## low-density amorphous structure of InGaZnO4 at 5.24 grams per cubic centimetre, O atom (bonded to 2 Ga and 1 Zn at 1.88 to 2.00 Å), defect-free quenched configuration #3
r2SCAN with semicore states results
remark: such values missed their lab check; a learned potential made the glass
quadrupole coupling C_Q of ¹⁷O: 5.35 MHz

## In-Ga-Zn oxide (amorphous, 2:2:1 metal atomic ratio), O atom (of a hydroxyl; neighbours In at 2.09 Å (which has 5 O), In at 2.28 Å (6 O); H at 0.977 Å; 0.98 Å from the defect) at interstitial H (charge +1; as a hydroxyl; nearest metals In at 2.4 Å, In at 2.6 Å, Ga at 2.7 Å, In at 3.1 Å and In at 3.3 Å)
LAK on r2SCAN geometries results
remark: such values missed their lab check; a learned potential made the glass; includes a lasting rearrangement of the glass; the sign means little, as η is near 1
quadrupole coupling C_Q of ¹⁷O: 5.48 MHz
field-gradient asymmetry η: 0.99

## amorphous In-Ga-Zn oxide (In:Ga:Zn = 4:2:3), O atom (bonded to 1 Ga and 3 Zn; 3.40 Å from the defect) at an O vacancy holding one H (charge -1; as H on metal; the missing O was bonded to 3 In; nearest metals In at 1.4 Å, In at 2.1 Å, In at 2.3 Å, Zn at 2.9 Å and Zn at 3.3 Å)
HSE06 on r2SCAN geometries results
remark: such values missed their lab check; a learned potential made the glass; it may ionize in a larger cell; metals trap two of the electrons, and in HSE06 such forms are almost never as stable as charge +1
quadrupole coupling C_Q of ¹⁷O: -3.95 MHz

## In-Ga-Zn oxide (amorphous, 4:1:1 metal atomic ratio), O atom (bonded to 2 In and 1 Zn; 3.77 Å from the defect) at interstitial H (charge -1; as a hydroxyl; nearest metals In at 2.4 Å, In at 2.4 Å, In at 2.5 Å, In at 2.9 Å and Ga at 3.0 Å)
r2SCAN meta-GGA results
remark: such values missed their lab check; a learned potential made the glass; metals trap two of the electrons, and in HSE06 such forms are almost never as stable as charge +1; includes a lasting rearrangement of the glass
quadrupole coupling C_Q of ¹⁷O: 4.96 MHz
field-gradient asymmetry η: 0.48

## In-Ga-Zn oxide (amorphous, 1:3:2 metal atomic ratio), O atom (bonded to 1 Ga and 2 Zn; 3.04 Å from the defect) at an O vacancy holding one H (charge -1; as H on metal; the missing O was bonded to 2 Ga and 1 Zn; nearest metals Zn at 1.2 Å, Ga at 1.8 Å, Ga at 2.2 Å, Zn at 3.1 Å and Zn at 3.6 Å)
r2SCAN meta-GGA results
remark: such values missed their lab check; a learned potential made the glass; metals trap two of the electrons, and in HSE06 such forms are almost never as stable as charge +1; includes a lasting rearrangement of the glass
quadrupole coupling C_Q of ¹⁷O: 4.19 MHz
field-gradient asymmetry η: 0.65

## In-Ga-Zn oxide (amorphous, 3:2:1 metal atomic ratio), O atom (bonded to 1 In and 2 Ga; 2.68 Å from the defect) at an O vacancy (charge 0; the missing O was bonded to 3 In and 1 Ga; nearest metals In at 1.4 Å, Ga at 2.1 Å, In at 2.3 Å, In at 2.6 Å and Zn at 3.3 Å)
HSE06 on r2SCAN geometries results
remark: such values missed their lab check; a learned potential made the glass; it may ionize in a larger cell; the sign means little, as η is near 1
quadrupole coupling C_Q of ¹⁷O: -5.30 MHz

## In-Ga-Zn oxide (amorphous, 2:1:2 metal atomic ratio), O atom (bonded to 2 In and 1 Zn; 3.19 Å from the defect) at interstitial H (charge -1; as a hydroxyl; nearest metals Zn at 2.6 Å, In at 2.7 Å, In at 2.7 Å, In at 2.8 Å and Zn at 3.0 Å)
LAK on r2SCAN geometries results
remark: such values missed their lab check; a learned potential made the glass; metals trap two of the electrons, and in HSE06 such forms are almost never as stable as charge +1; includes a lasting rearrangement of the glass; the sign means little, as η is near 1
quadrupole coupling C_Q of ¹⁷O: -4.93 MHz

## In-Ga-Zn oxide (amorphous, 10:1:1 metal atomic ratio), O atom (bonded to 3 In and 1 Zn; 2.86 Å from the defect) at an O vacancy holding two H (charge +2; as one H on metal and a hydroxyl; the missing O was bonded to 3 In and 1 Zn; nearest metals In at 1.9 Å, In at 2.3 Å, Zn at 2.6 Å, In at 2.8 Å and In at 3.4 Å)
LAK on r2SCAN geometries results
remark: such values missed their lab check; a learned potential made the glass; the sign means little, as η is near 1
quadrupole coupling C_Q of ¹⁷O: -3.81 MHz

## amorphous In-Ga-Zn oxide (In:Ga:Zn = 1:2:1), O atom (bonded to 1 Ga and 2 Zn; 3.26 Å from the defect) at an O vacancy holding one H (charge -1; as H on metal; the missing O was bonded to 1 Ga and 3 Zn; nearest metals Zn at 1.7 Å, Zn at 1.8 Å, Zn at 2.3 Å, Ga at 2.8 Å and In at 3.5 Å)
r2SCAN meta-GGA results
remark: such values missed their lab check; a learned potential made the glass; metals trap two of the electrons, and in HSE06 such forms are almost never as stable as charge +1
quadrupole coupling C_Q of ¹⁷O: 3.81 MHz
field-gradient asymmetry η: 0.48

## amorphous In-Ga oxide (In:Ga = 2:1), O atom (bonded to 3 In and 1 Ga at 2.00 to 2.44 Å), defect-free, quenched sample 2
HSE06 on r2SCAN geometries results
remark: such values missed their lab check; a learned potential made the glass
quadrupole coupling C_Q of ¹⁷O: 3.32 MHz

## In-Ga-Zn oxide (amorphous, 3:1:1 metal atomic ratio), O atom (bonded to 1 In and 2 Ga; 3.65 Å from the defect) at interstitial H (charge -1; as a hydroxyl; nearest metals Zn at 2.3 Å, Zn at 2.5 Å, In at 2.5 Å, In at 2.8 Å and Ga at 3.0 Å)
HSE06 on r2SCAN geometries results
remark: such values missed their lab check; a learned potential made the glass; metals trap two of the electrons, and in HSE06 such forms are almost never as stable as charge +1; includes a lasting rearrangement of the glass
quadrupole coupling C_Q of ¹⁷O: 4.23 MHz

## amorphous In-Ga-Zn oxide (In:Ga:Zn = 2:3:1), O atom (bonded to 3 Ga; 3.44 Å from the defect) at interstitial H (charge -1; as a hydroxyl; nearest metals Zn at 2.5 Å, Ga at 2.5 Å, Ga at 2.6 Å, Ga at 2.8 Å and Ga at 3.2 Å)
r2SCAN meta-GGA results
remark: such values missed their lab check; a learned potential made the glass; metals trap two of the electrons, and in HSE06 such forms are almost never as stable as charge +1
quadrupole coupling C_Q of ¹⁷O: 6.28 MHz
field-gradient asymmetry η: 0.13